Calculated properties

| Formula | Space group | Theory | Result |
|---|---|---|---|
| Zn15Au2Zr2 | R-3m | r2SCAN | mean Bader charge (Zr) 1.51 e; mean Bader charge (Au) -0.90 e; mean Bader charge (Zn) -0.08 e |
| Ga2Au8Cu3 | P2/m | r2SCAN | reflectance (450 nm) 58 %; reflectance (550 nm) 73 %; reflectance (633 nm) 83 %; reflectance (650 nm) 84 % |